{"formula": "GeNbO8ScSi", "sg": "I-4m2", "xc": "SevenNet-l3i5 (machine-learned potential)", "elastic constant C44 [GPa]": 78.85, "Poisson's ratio (Hill average)": 0.321, "longitudinal speed of sound in a polycrystal [km/s]": 8.436, "transverse speed of sound in a polycrystal [km/s]": 4.333, "elastic Debye temperature [K]": 646.0}
{"formula": "AlPO4", "sg": "I-4", "xc": "MACE-MPA-0 (machine-learned potential)", "elastic constant C44 [GPa]": 17.51, "Poisson's ratio (Hill average)": 0.116, "longitudinal speed of sound in a polycrystal [km/s]": 5.131, "transverse speed of sound in a polycrystal [km/s]": 3.381, "elastic Debye temperature [K]": 433.9, "experimental value": "AlPO4 (α-quartz type, P3121): Poisson's ratio = 0.09 (298 K, Hill average from single-crystal constants, ultrasonic pulse), longitudinal speed of sound = 5.29 km/s (298 K, Hill average from single-crystal constants, ultrasonic pulse), transverse speed of sound = 3.55 km/s (298 K, Hill average from single-crystal constants, ultrasonic pulse), Debye temperature = 492.5 K (298 K, from elastic constants, ultrasonic pulse)"}
{"formula": "Ge3Hf3N8", "sg": "P-6", "xc": "SevenNet-0 (machine-learned potential)", "elastic constant C44 [GPa]": 34.50, "Poisson's ratio (Hill average)": 0.387, "longitudinal speed of sound in a polycrystal [km/s]": 5.212, "transverse speed of sound in a polycrystal [km/s]": 2.236, "elastic Debye temperature [K]": 305.8}
{"formula": "cubic H2La", "xc": "PBEsol", "elastic constant C44 [GPa]": 47.51, "Poisson's ratio (Hill average)": 0.290, "longitudinal speed of sound in a polycrystal [km/s]": 4.533, "transverse speed of sound in a polycrystal [km/s]": 2.463, "elastic Debye temperature [K]": 334.8, "experimental value": "Debye temperature = 243 K"}
{"formula": "O4SiTi", "sg": "P63mc", "xc": "SevenNet-l3i5 (machine-learned potential)", "elastic constant C44 [GPa]": 21.19}
{"formula": "Ag2ZnSnO4", "sg": "P-3m1", "xc": "MACE-MPA-0 (machine-learned potential)", "elastic constant C44 [GPa]": 5.48, "Poisson's ratio (Hill average)": 0.410}
{"formula": "B2NP", "sg": "R3m", "xc": "LDA", "elastic constant C44 [GPa]": 187.1, "Poisson's ratio (Hill average)": 0.168, "Vickers hardness (empirical estimate) [GPa]": 29.83, "longitudinal speed of sound in a polycrystal [km/s]": 12.38, "transverse speed of sound in a polycrystal [km/s]": 7.819, "elastic Debye temperature [K]": 1252}
{"formula": "MoNiSi2V2", "sg": "R3m", "xc": "PET-OMat-S (machine-learned potential)", "elastic constant C44 [GPa]": 27.16, "Poisson's ratio (Hill average)": 0.400, "longitudinal speed of sound in a polycrystal [km/s]": 5.781, "transverse speed of sound in a polycrystal [km/s]": 2.356, "elastic Debye temperature [K]": 328.9}
{"formula": "Cu5MgO6", "sg": "P3m1", "xc": "MACE-MPA-0 (machine-learned potential)", "elastic constant C44 [GPa]": 17.98, "Poisson's ratio (Hill average)": 0.430, "longitudinal speed of sound in a polycrystal [km/s]": 5.445, "transverse speed of sound in a polycrystal [km/s]": 1.904, "elastic Debye temperature [K]": 283.9}
{"formula": "RhW", "sg": "P4/mmm", "xc": "PET-MAD-S 1.6 (machine-learned potential)", "elastic constant C44 [GPa]": 149.7, "Poisson's ratio (Hill average)": 0.314, "longitudinal speed of sound in a polycrystal [km/s]": 5.190, "transverse speed of sound in a polycrystal [km/s]": 2.703, "elastic Debye temperature [K]": 368.2}
{"formula": "AgNaSc2Te4", "sg": "P4/mmm", "xc": "PET-OMAD-S (machine-learned potential)", "elastic constant C44 [GPa]": 15.14, "Poisson's ratio (Hill average)": 0.301, "longitudinal speed of sound in a polycrystal [km/s]": 3.874, "transverse speed of sound in a polycrystal [km/s]": 2.066, "elastic Debye temperature [K]": 233.1}
{"formula": "ordered Mg0.5Zn0.5HfO3", "sg": "R3", "xc": "SevenNet-l3i5 (machine-learned potential)", "elastic constant C44 [GPa]": 35.21, "Poisson's ratio (Hill average)": 0.347, "longitudinal speed of sound in a polycrystal [km/s]": 5.200, "transverse speed of sound in a polycrystal [km/s]": 2.518, "elastic Debye temperature [K]": 369.7}
{"formula": "O9Sr3Ti2Zr", "sg": "P-3m1", "xc": "rigid-ion Morse (force field)", "elastic constant C44 [GPa]": 88.13}
{"formula": "CN4Ti4V", "sg": "R3m", "xc": "GFN1-xTB (tight binding)", "elastic constant C44 [GPa]": 108.7, "Poisson's ratio (Hill average)": 0.303, "longitudinal speed of sound in a polycrystal [km/s]": 8.080, "transverse speed of sound in a polycrystal [km/s]": 4.298, "elastic Debye temperature [K]": 692.9}
{"formula": "TeMoO6", "sg": "P4mm", "xc": "PBEsol", "elastic constant C44 [GPa]": 63.78, "Poisson's ratio (Hill average)": 0.247, "longitudinal speed of sound in a polycrystal [km/s]": 8.207, "transverse speed of sound in a polycrystal [km/s]": 4.756, "elastic Debye temperature [K]": 657.3}
{"formula": "Ga3P2Sb", "sg": "P3m1", "xc": "PBE", "remark": "doubtful: the k-mesh, or the interpolation on it, may be too coarse", "elastic constant C44 [GPa]": 34.34, "Poisson's ratio (Hill average)": 0.335, "Vickers hardness (empirical estimate) [GPa]": 3.432, "longitudinal speed of sound in a polycrystal [km/s]": 4.470, "transverse speed of sound in a polycrystal [km/s]": 2.228, "elastic Debye temperature [K]": 258.9}
{"formula": "PbSe2Zn", "sg": "R-3m", "xc": "PET-MAD-S 1.6 (machine-learned potential)", "elastic constant C44 [GPa]": 26.14}
{"formula": "ordered Ga0.75Al0.25As0.75Sb0.25", "sg": "P3m1", "xc": "PBEsol", "elastic constant C44 [GPa]": 28.86, "Poisson's ratio (Hill average)": 0.274, "Vickers hardness (empirical estimate) [GPa]": 5.015, "longitudinal speed of sound in a polycrystal [km/s]": 4.632, "transverse speed of sound in a polycrystal [km/s]": 2.584, "elastic Debye temperature [K]": 295.7}
{"formula": "FePd", "sg": "R-3m", "xc": "MEAM (force field)", "elastic constant C44 [GPa]": 30.84}
{"formula": "ordered HgSe0.5Te0.5", "sg": "R3m", "xc": "LDA", "elastic constant C44 [GPa]": 12.17, "Poisson's ratio (Hill average)": 0.373, "longitudinal speed of sound in a polycrystal [km/s]": 2.920, "transverse speed of sound in a polycrystal [km/s]": 1.315, "elastic Debye temperature [K]": 140.5}
{"formula": "As4InVZn2", "sg": "I-4", "xc": "PET-OMAD-S (machine-learned potential)", "elastic constant C44 [GPa]": 17.89}
{"formula": "NaLiS2", "sg": "P3m1", "case": "P3m1 order with 75% unlike pairs", "xc": "MACE-MPA-0 (machine-learned potential)", "elastic constant C44 [GPa]": 6.93, "highest zone-centre vibration of the computed cell [cm⁻¹]": 458.7, "energy relative to the P3m1 order with 50% unlike pairs [meV/atom]": -19.08, "Poisson's ratio (Hill average)": 0.320, "longitudinal speed of sound in a polycrystal [km/s]": 4.530, "transverse speed of sound in a polycrystal [km/s]": 2.332}
{"formula": "ordered Sn0.125Si0.875", "sg": "P-4m2", "xc": "PET-OMat-S (machine-learned potential)", "elastic constant C44 [GPa]": 59.81, "Poisson's ratio (Hill average)": 0.235, "Vickers hardness (empirical estimate) [GPa]": 7.487, "longitudinal speed of sound in a polycrystal [km/s]": 6.944, "transverse speed of sound in a polycrystal [km/s]": 4.088, "elastic Debye temperature [K]": 480.9}
{"formula": "CHfTiW", "sg": "P-6m2", "xc": "MACE-MPA-0 (machine-learned potential)", "elastic constant C44 [GPa]": 57.12, "Poisson's ratio (Hill average)": 0.355, "longitudinal speed of sound in a polycrystal [km/s]": 4.698, "transverse speed of sound in a polycrystal [km/s]": 2.226, "elastic Debye temperature [K]": 302.4}